DFT results

| compound | symmetry | case | theory | remark | formation energy E$_f$ [eV] |
|---|---|---|---|---|---|
| Pt$_2$STe | - | neutral tellurium vacancy in a sheet, 36-atom supercell, referenced to the pure elements | PET-OMAD-S (machine-learned potential) | - | 1.15 |
| Sn2S3Se | P3m1 | neutral S vacancy (site 5 of 6), 36-atom cell, from the pure elements | revTPSS | doubtful: it includes the strain energy of another functional's geometry | 1.29 |
| LiBiSe$_2$ | R$\bar{3}$m | neutral lithium-on-bismuth antisite defect, 28-atom supercell, referenced to the pure elements | SevenNet-0 (machine-learned potential) | - | -0.47 |
| ZrNb3C4 | R-3m | neutral Nb vacancy (site 2 of 2), 32-atom cell, from the pure elements | DFT-r2SCAN | - | 5.02 |